DFT results

We ran DFT-HSE06 on a (001) slab of La$_5$PSe$_4$ in I4/mmm, tetragonal (15.0 Å film) and found that its DOS near E$_F$ (about ±0.2 eV) is 0.393 states/eV per atom.
We ran MS1 on a (100) slab of CHf$_2$N in P4/nmm, tetragonal (9.7 Å film) and found that its DOS near E$_F$ (about ±0.2 eV) is 0.377 states/eV per atom.
When a (11$\bar{2}$0) slab of CsF$_6$Pt in R$\bar{3}$m, rhombohedral (8.0 Å film) is calculated with HSEsol+SOC, the DOS near E$_F$ (about ±0.2 eV) is 0.695 states/eV per atom.
When CoSn$_8$ in P$\bar{6}$2m, hexagonal is calculated with vdW-DF3-opt1, the DOS near E$_F$ (about ±0.2 eV) is 0.537 states/eV per atom.
When CsCl-type CuGd is calculated with optPBE-vdW, the DOS near E$_F$ (about ±0.2 eV) is 0.874 states/eV per atom, the avg. Fermi velocity v$_F$ is 4.264 10⁵ m/s, the spin polarization around the Fermi energy is -7.97 % and the max. atomic spin moment m$_s$ is 6.786 Bohr magnetons.
When a thin film exposing the (111) face of Tl$_3$Yb (about 8 Å thick, with Pt for the outermost Tl) is calculated with DFT-PBEsol (remark: doubtful), the DOS near E$_F$ (about ±0.2 eV) is 0.440 states/eV per atom.
We ran rev-vdW-DF2 on a (11$\bar{2}$0) slab of MoTa$_3$W$_2$ in P3m1, trigonal (4.6 Å film) and found that its DOS near E$_F$ (about ±0.2 eV) is 1.274 states/eV per atom.
We ran DFT-r2SCAN on a (110) slab of AgBiMg in F$\bar{4}$3m, cubic (7.0 Å film) (remark: doubtful) and found that its DOS near E$_F$ (about ±0.2 eV) is 0.172 states/eV per atom.
When a (100) slab of AlGeSc in P4/nmm, tetragonal (7.7 Å film) is calculated with DFT-HSE06, the DOS near E$_F$ (about ±0.2 eV) is 0.450 states/eV per atom.
We ran DFT-PBEsol on a (110) slab of CuMn$_4$Ti$_5$ in P4/mmm, tetragonal (8.4 Å film) and found that its DOS near E$_F$ (about ±0.2 eV) is 1.119 states/eV per atom, its spin polarization around the Fermi energy is -20.56 % and its max. atomic spin moment m$_s$ is 2.062 Bohr magnetons.
When a (001) slab of alpha-neptunium (8.3 Å film) is calculated with DFT-HSE06, the DOS near E$_F$ (about ±0.2 eV) is 1.286 states/eV per atom.
We ran HSE03 on a (10$\bar{1}$0) slab of Ni$_2$Ti in P6$_3$/mmc, hexagonal (12.2 Å film) and found that its DOS near E$_F$ (about ±0.2 eV) is 0.902 states/eV per atom.
We ran r2SCAN+SOC on a (11$\bar{2}$0) slab of AlCMoTi in P6$_3$mc, hexagonal (7.5 Å film) and found that its DOS near E$_F$ (about ±0.2 eV) is 0.536 states/eV per atom.
When Ag$_4$SbSn in P4/mmm, tetragonal is calculated with r2SCAN-L, the DOS near E$_F$ (about ±0.2 eV) is 0.366 states/eV per atom.
When a (010) slab of MoTa$_3$ in P2$_1$/m, monoclinic (6.9 Å film) is calculated with DFT-HSE06, the DOS near E$_F$ (about ±0.2 eV) is 0.765 states/eV per atom.
When CoNb$_2$Si$_2$ in C2/m, monoclinic is calculated with DFT-r2SCAN, the DOS near E$_F$ (about ±0.2 eV) is 0.493 states/eV per atom.